crystal & case & functional & remark & result \\
\hline
bare (111)-oriented rhodium surface & C atom (bonded to 3 H, and to Rh of the surface) of intact adsorbed AlMe2Cl, coverage 1.01 per nm² & PBEsol ΔSCF on r2SCAN+rVV10 geometries & its lab check passed, but had no case like this; partly dissociated, with a bond stretched by over 18%; at best metastable, as a reacted form is lower & core-level C 1s binding energy (from the Fermi level, calibrated to one measured line) 283.61 eV \\
clean AlN(10-10) surface & surface Al atom (bonded to 3 N, and to O of the adsorbate; 0.1 Å below the adsorbate-free surface's top heavy atom) beside intact adsorbed EtOH, coverage 1.08 per nm² & r2SCAN+rVV10 & at best metastable, as a reacted form is lower & shortest bond length Al-N 1.80 Å; longest bond length Al-N 1.87 Å; bond length Al-O (to the adsorbate) 1.90 Å \\
amorphous SiO2 surface with an OH density of 4.1 nm⁻² & reaction C2F3O2* + H* → CF3COOH at a full inhibitor layer of CF3COOH (bound by CF3COOH + OH* → C2O2F3* + H2O; 3.4 per nm²), 1.45 nm² cell & transition-state theory on ωB97M-V//r2SCAN+rVV10 & r2SCAN+rVV10 missed its lab check on layers' densities and losses; a lower path may exist; one patch of a glass that a learned potential made; the adsorbed product is no minimum; the products lie above the transition state; the slab has a lower form & log10 of the reverse rate constant in s⁻¹ (250 °C) 12.2 \\
reaction Ru(EtCp)2* → Ru(cyclo[C(CHCH3)CHCHCHCH])(EtCp)* + H* on Al-terminated RuAl(100) & - & rev-vdW-DF2 & this method puts whole depositions too far uphill; a bond is so stretched that an adsorbate may be little more than its pieces & reaction energy (each species adsorbed separately) -0.96 eV \\
gas-phase reaction SiI3OCH(CH2N(CH3)2)(CH3) → SiIOCH(CH2N(CH3)2)(CH3) + I2 & - & rev-vdW-DF2//PBE0-D3(BJ) & not checked against measurements & reaction enthalpy at 298 K 189.5 kJ/mol \\
metathesis reaction Rh(CH2CHCH2)(CO)2 + Zn(C2H5)2 → Rh(C2H5)(CO)2 + Zn(CH2CHCH2)(C2H5) in the gas phase & - & CCSD(T)//ωB97X-D3(BJ) & not checked against measurements & reaction enthalpy at 298 K 94.0 kJ/mol \\
thermal ALD of CoSi2 on Si-terminated CoSi2(111) using CoCl2(TMEDA) followed by SiH3N(CH3)2 & doses: 10 Pa for 2 s then 100 Pa for 10 s, with 5 s purges, tmeda: tetramethylethylenediamine & a mean-field microkinetic model on rev-vdW-DF2 (worse than guessing on published processes) & this model missed its lab check; growth from the precursor alone may be false; the precursor already loosens a ligand as it lands; the model has no sink for the precursor's carbon, so any that stays limits growth; some by-products' volatility is assumed; saturation is unsure, as dense layers rebuild the surface; no growth of CoSi2, with solid C favoured; that may be false, as this functional puts deposition too far uphill; not yet steady & net Co growth per cycle (100 °C) 0.00 atoms/nm²; net Si growth per cycle (100 °C) 0.0078 atoms/nm² \\
3C-SiC & gadolinium incorporated on the carbon sublattice & DD-RSH-CAM & this charge state isn't settled & distance from the Gd atom to its nearest neighbour, C (charge +1) 2.47 Å; displacement of the Gd atom from the lattice site (charge +1) 0.89 Å; distance from the Gd atom to its nearest neighbour, C (charge 0) 2.47 Å; displacement of the Gd atom from the lattice site (charge 0) 0.88 Å \\
Co(CH2CHCH2)(CO)2 + H2 → CoH2(CH2CHCH2)(CO)2 (gas phase, oxidative addition) & - & r2SCAN-D4//ωB97X-D3(BJ) & the same calculation in ωB97M-V missed its lab check on activation energies & transition-state enthalpy at 298 K (relative to the separated reactants, singlet path, step 1 of 2) -2.5 kJ/mol \\
SiBrN(CH3)2 adsorbed on Si-terminated ZrSi2(021) (axes c < a < b) & - & rev-vdW-DF2 & - & net Bader charge on the adsorbate -0.14 e; work function change on adsorption (one adsorbate per 0.92 nm²) -0.43 eV; highest harmonic wavenumber of the adsorbate 2984 cm-1 \\
Ti(NH3)Br3 adsorbed on the N/Ti-terminated TiN(100) surface & - & RPBE//rev-vdW-DF2 & the same calculation in rev-vdW-DF2 missed its lab check & formation energy (against Ti(s), HBr(g), NH3(g) and H2(g)) -5.22 eV \\
tetragonal PbTiO3 & carbon incorporated on the oxygen sublattice, on the 2c site with 2 Ti neighbours at a mean 1.97 Å & HSE06 & a further charge may be stable & highest stable charge 4 e; lowest stable charge -2 e \\